- pristine TiN(100), N atom (bonded to 2 C and Zr) of intact adsorbed Zr(NMe2)4, 0.86 nm⁻² coverage: RPBE ΔSCF on r2SCAN+rVV10 geometries (remark: its lab check passed, but had no case like this; the hole is probably overscreened in this small cell; a charge-transfer final state, so the main line may lie higher) N 1s BE (vs. EF, one-point calibration to experiment) 398.61 eV, N 1s core-level shift with respect to the substrate line 1.39 eV
- α-quartz SiO2(0001) with a geminal silanol surface concentration of 9.7 × 10¹⁴ cm⁻², N atom (in C12H33N4Zr; bonded to H, 2 C and Zr; donating an H bond to O) of reacted Zr(NEtMe)4 (turned into C12H33N4Zr (with H from the slab, on O)), 0.70 nm⁻² coverage: r2SCAN ΔSCF on r2SCAN+rVV10 geometries (remark: its lab check passed, but had no case like this; other products may be lower) N 1s BE (vs. E_vac of the adsorbate-free surface, one-point calibration to experiment) 405.30 eV
- pristine Ru(0001), N atom (bonded to 2 C and Hf) of intact adsorbed Hf(NEtMe)4, 0.63 nm⁻² coverage: PBEsol ΔSCF on r2SCAN+rVV10 geometries (remark: its lab check passed, but had no case like this; the hole is probably overscreened in this small cell; a charge-transfer final state, so the main line may lie higher) N 1s BE (vs. EF, one-point calibration to experiment) 398.01 eV
- pristine W(110), N atom (in C8H23N4Ti; bonded to 2 C and Ti) of reacted Ti(NMe2)4 (split into C8H23N4Ti (on W) and H (on W)), 0.88 nm⁻² coverage: PBEsol ΔSCF on r2SCAN+rVV10 geometries (remark: its lab check passed, but had no case like this; other products may be lower; the hole is probably overscreened in this small cell; a charge-transfer final state, so the main line may lie higher) N 1s BE (vs. EF, one-point calibration to experiment) 398.36 eV
- Si3N4/GaN system (polar GaN orientations), mean line of the regular N atoms inside the GaN in a stack: HSE06 ΔSCF (remark: one small model of the interface) EB(N 1s) vs. GaN VBM, calibrated on one measured line 395.25 eV
- pristine AlN(10-10), surface N atom (bonded to 3 Al, and to Mg of the adsorbate; 0.1 Å above the adsorbate-free surface's top heavy atom; one of 2 alike) beside intact adsorbed MgCp2, 1.08 nm⁻² coverage: PBEsol ΔSCF on r2SCAN+rVV10 geometries (remark: its lab check passed, but had no case like this; partly dissociated, with a bond stretched by over 18%) N 1s BE (vs. E_vac of the adsorbate-free surface, one-point calibration to experiment) 401.06 eV, N 1s core-level shift with respect to the substrate line -0.30 eV
- β-Si3N4(0001) termination carrying 6.0 NH2 + 6.0 NH per nm², surface N atom (bonded to 2 H and Si, and to Ru of the adsorbate; donating an H bond to N; 0.1 Å above the adsorbate-free surface's top heavy atom) beside the adsorbed product of the step Ru(dmbd)(CO)3 → Ru(dmbd)(CO)2* + CO (dmbd = 2,3-dimethylbutadiene), 0.67 nm⁻² coverage: PBEsol ΔSCF on r2SCAN+rVV10 geometries (remark: its lab check passed, but had no case like this; the product may have lower forms) N 1s BE (vs. E_vac of the adsorbate-free surface, one-point calibration to experiment) 402.57 eV, N 1s core-level shift with respect to the substrate line 2.02 eV
- bare amorphous InGaZnO4, N atom (in C8H24N4Ta; bonded to 2 C and Ta; N-C 1.45 Å, N-Ta 2.05 Å) of the adsorbed product of the step Ta(NMe2)5 → Ta(NMe2)4* + NMe2*, coverage 0.86 per nm²: PBEsol ΔSCF on r2SCAN+rVV10 geometries (remark: its lab check passed, but had no case like this; one small patch, and a learned potential made the glass; the product may have lower forms) N 1s BE (vs. E_vac of the adsorbate-free surface, one-point calibration to experiment) 403.72 eV
- Mo(110), with half a layer of O in threefold hollows (2×1), N atom (in C9H17HfN2; bonded to 2 C and Hf, and to Mo of the surface) of reacted HfCp(NMe2)3 (split into C9H17HfN2 (on Mo and O) and C2H6N (on Mo)), coverage 0.89 per nm²: PBEsol ΔSCF on r2SCAN+rVV10 geometries (remark: its lab check passed, but had no case like this; other products may be lower) N 1s BE (vs. EF, one-point calibration to experiment) 398.37 eV
- pristine Al(111), N atom (bonded to 3 Al of the surface) of adsorbed atomic N, 0.91 nm⁻² coverage: r2SCAN ΔSCF on r2SCAN+rVV10 geometries (remark: its lab check passed, but had no case like this) N 1s BE (vs. EF, one-point calibration to experiment) 395.52 eV
- nitrided SiO2 on (001) silicon, N atom (bonded to 3 Si at 1.75 to 1.78 Å; 3.4 Å from the defect's centre; 2.1 Å into the amorphous SiO2 from the interface) at a Si dangling bond (backed by three Si, a centre of the Pb family) (charge 0; spin moment 1 μB; 1.0 Å into the Si from the interface) in a stack: HSE06 ΔSCF (remark: atoms' shifts narrowly missed their lab check; one small model of the interface; the mean of any spin-split line) N 1s peak position in binding energy (zero at the Si VBM, one-point experimental calibration) 397.78 eV
- bare GaN(10-10), surface N atom (bonded to H and 3 Ga; level with the adsorbate-free surface's top heavy atom) beside reacted EtOH (split into C2H5O (on Ga) and H (on N)), coverage 1.01 per nm²: r2SCAN ΔSCF on r2SCAN+rVV10 geometries (remark: its lab check passed, but had no case like this; other products may be lower) N 1s BE (vs. E_vac of the adsorbate-free surface, one-point calibration to experiment) 402.58 eV, N 1s core-level shift with respect to the substrate line 0.79 eV, initial-state part of BE(N 1s) − BE(substrate N 1s) 0.03 eV, N 1s core-level shift from the substrate line (final-state part only) 0.76 eV
- amorphous Al2O3 on amorphous InGaZnO4, added N atom (bonded to 3 Al at 1.82 to 2.00 Å and 1 In at 2.16 Å; 2.6 Å into the amorphous Al2O3 from the interface) at an O vacancy with added N (charge -1; 2.6 Å into the amorphous Al2O3 from the interface) in a stack: r2SCAN ΔSCF on HSE06 geometries (remark: atoms' shifts narrowly missed their lab check; one small model of the interface; includes a wider rearrangement of the stack) N 1s binding energy relative to the valence band maximum of amorphous InGaZnO4, calibrated to one measured peak 394.25 eV
- pristine Rh(111), N atom (in N2; bonded to N) of reacted N2O (split into N2 (on Rh) and O (on Rh)), 1.01 nm⁻² coverage: r2SCAN ΔSCF on r2SCAN+rVV10 geometries (remark: other products may be lower) N 1s BE (vs. EF, one-point calibration to experiment) 398.98 eV
- bare Si(100) in the p(2×2) buckled-dimer reconstruction, N atom (bonded to 2 C and Ti, and to Si of the surface; one of 2 alike) of intact adsorbed Ti(NMe2)4, 0.85 nm⁻² coverage: PBEsol ΔSCF on r2SCAN+rVV10 geometries (remark: its lab check passed, but had no case like this; partly dissociated, with a bond stretched by over 18%) N 1s BE (vs. E_vac of the adsorbate-free surface, one-point calibration to experiment) 404.27 eV
- amorphous Si2N2O with 1.7 NH2, 3.4 OH and 3.4 NH per nm², surface N atom (bonded to H and 2 Si; 1.5 Å below the surface's top heavy atom): r2SCAN ΔSCF on r2SCAN+rVV10 geometries (remark: its lab check passed, but had no case like this; one small patch, and a learned potential made the glass; the surface is metastable, as it has a lower form) vacuum-referenced N 1s core-level binding energy calibrated against one experimental peak 403.23 eV, N 1s core-level shift with respect to the substrate line 1.03 eV, initial-state part of BE(N 1s) − BE(substrate N 1s) 0.53 eV, N 1s core-level shift from the substrate line (final-state part only) 0.50 eV
- amorphous Al2O3 between TaN(001) electrodes with 4.8 more O per nm², N atom (bonded to 1 Al at 1.99 Å and 5 Ta at 2.19 to 2.28 Å; in the electrode's outer plane) in a stack: PBEsol ΔSCF on r2SCAN geometries (remark: atoms' shifts narrowly missed their lab check; one small model of the interface; the stack has a lower, rebuilt form) N 1s BE (vs. EF, calibrated to one measured line) 397.97 eV, N 1s binding energy shift relative to the average peak position in the electrode interior -0.46 eV, initial-state N 1s binding-energy shift with respect to the average line position in the electrode interior -0.61 eV, N 1s final-state shift (screening part only) relative to the electrode-interior mean 0.15 eV
- 4H-SiC(0001), with one OH on each top Si atom, N atom (in C8H25HfN4; bonded to H, 2 C and Hf; donating 2 H bonds to O) of reacted Hf(NMe2)4 (turned into C8H25HfN4 (with H from the slab, on O)), coverage 1.02 per nm²: PBEsol ΔSCF on r2SCAN+rVV10 geometries (remark: its lab check passed, but had no case like this; an idealized termination; other products may be lower) N 1s BE (vs. E_vac of the adsorbate-free surface, one-point calibration to experiment) 405.00 eV
- hydroxylated monoclinic HfO2(-111), with 2.3 terminal OH and 2.3 bridging OH per nm², N atom (in C8H21HfN2O; bonded to 2 C and Hf, and to Hf of the surface) of the adsorbed product of the step O-Hf(NEt2)3* + H2O → O-Hf(NEt2)2(OH)* + HNEt2 (earlier: Hf(NEt2)4 binds at O-H and loses NEt2 as HNEt2), coverage 0.76 per nm²: r2SCAN ΔSCF on r2SCAN+rVV10 geometries (remark: its lab check passed, but had no case like this; the product may have lower forms) N 1s BE (vs. E_vac of the adsorbate-free surface, one-point calibration to experiment) 403.01 eV
- m-phase HfO2(010) film between TiN(001) contacts, N atom (bonded to 6 Ti at 2.02 to 2.16 Å; 3.4 Å from the defect's centre; 2.1 Å into the electrode from the electrode's outer plane) at interstitial H (3.1 Å into the electrode from the electrode's outer plane) in a stack: PBEsol ΔSCF on r2SCAN geometries (remark: atoms' shifts narrowly missed their lab check; one small model of the interface; the stack has a lower, rebuilt form) N 1s BE (vs. EF, calibrated to one measured line) 397.44 eV, N 1s BE shift vs. the mean BE inside the defect-free electrode 0.18 eV, nitrogen 1s chemical shift excluding final-state screening, referred to the average photoemission line inside the electrode when the defect is not present 0.12 eV, final-state (FS) part of the nitrogen 1s photoemission shift from the average line inside the electrode before the defect is introduced 0.06 eV
- bare GaAs(110), N atom (in C6H18HfN3; bonded to 2 C and Hf, and to Ga of the surface) of the adsorbed product of the step Hf(NMe2)4 → Hf(NMe2)3* + NMe2*, coverage 0.74 per nm²: PBEsol ΔSCF on r2SCAN+rVV10 geometries (remark: its lab check passed, but had no case like this; the product may have lower forms) N 1s BE (vs. E_vac of the adsorbate-free surface, one-point calibration to experiment) 403.96 eV
- Si3N4/Al0.25Ga0.75N system (polar Al0.25Ga0.75N orientations), mean line of the regular N atoms inside the amorphous Si3N4 in a stack: r2SCAN ΔSCF on HSE06 geometries (remark: one small model of the interface; includes this model's interface dipole) EB(N 1s) vs. Al0.25Ga0.75N VBM, calibrated on one measured line 395.67 eV
- bare Pd(111), N atom (in C2H6N; bonded to 2 C, and to 2 Pd of the surface) of the adsorbed product of the step SiMe3(NMe2) → SiMe3* + NMe2*, coverage 0.95 per nm²: PBEsol ΔSCF on r2SCAN+rVV10 geometries (remark: its lab check passed, but had no case like this; the product may have lower forms) N 1s BE (vs. EF, one-point calibration to experiment) 398.20 eV
- bare RuAl(110), N atom (bonded to O and Co, and to 2 Ru and Al of the surface) of intact adsorbed Co(CO)3(NO), coverage 1.00 per nm²: PBEsol ΔSCF on r2SCAN+rVV10 geometries (remark: its lab check passed, but had no case like this; at best metastable, as a reacted form is lower) N 1s BE (vs. EF, one-point calibration to experiment) 399.77 eV